Simulation summary

Br2 Cl1 I1 K4 in No. 139 | PBEsol (remark: doubtful: the cell and its end members may not have kept one structure) | energy of mixing from K4Br3Cl and K4I3Cl in the Im-3m structure 11.15 meV/atom
intermetallic PtAu3 in No. 12, (010) slab, 4.3 Å thick | SevenNet-l3i5 (machine-learned potential) | surface energy 1.21 J/m2
CdHgIr2O6 (cadmium mercury iridium oxide) in No. 38 | LDA | computed band gap 0.00 eV
Al1 Ga2 P1 Sb2 in No. 156, neutral antisite Al on the Sb sublattice (Al(Sb)) (next to 1 Al and 3 Ga), 24-atom supercell, referenced to the pure elements | r2SCAN | formation energy 1.84 eV
InTe in P-6m2, sheet, 3 layers | LDA | mean electron effective mass 0.10 m_e
C2 Hf1 Si1 in No. 160, neutral C vacancy defect (v(C)) (next to 3 Hf and 1 Si), cell size N_atoms = 28 | PBE | mean outward shift of the defect site's first shell of neighbours -0.017 Å | largest shift of a host atom 0.219 Å
GaAl3O6 (gallium aluminum oxide) in No. 146, Pb-for-Ga substitution (Pb(Ga)), 1-in-4 replacement | r2SCAN | net spin moment of the cell 1 μB | largest spin moment on one atom 0.249 μB
S1 Se1 Zn2 in No. 115, Bi-for-Se substitution (Bi(Se)), 1-in-8 doping, with -0.8% equibiaxial strain parallel to (001) | PBEsol | substitution energy 3.25 eV
Sn4Se5S3 in Cm, Br substituting for S (site 1 of 3), 1 in 6 | vdW-DF2 | computed widest gap near the Fermi level 0.340 eV | computed gap between filled and empty levels 0.000 eV
berndtite (tin disulfide) in No. 164, 2D sheet, 1 layer thick | HSE06 | computed smallest direct gap 2.703 eV; vs measured: bulk SnS2 (CdI2 type (C6), P-3m1): smallest direct gap 2.88 eV (direct transition, optical absorption)
Ge2 S1 Se1 in No. 11 | rVV10 | mean spacing of the layers 5.532 Å
wurtzite indium nitride in No. 186, (10-10) slab, 9.2 Å thick | r2SCAN | electron affinity 4.74 eV; vs measured: InN (P63mc): electron affinity 5.7 eV
diamond-cubic Ge in Fd-3m | PBEsol (remark: doubtful) | density of states within about 0.4 eV of the Fermi level 0.059 states/eV per atom
Cd2 Hg1 S2 Se2 Zn1 in No. 39 | PBEsol | mean electron effective mass 0.05 m_e
GeSi4 in C2/m | PBE | lattice constant a 12.96 Å | lattice constant b 3.915 Å | lattice constant c 9.567 Å
LaYAl2O6 (lanthanum yttrium aluminum oxide) in No. 44, neutral antisite Al on the Y sublattice (Al(Y)), 40-atom supercell, referenced to the pure elements | PBEsol | formation energy 4.03 eV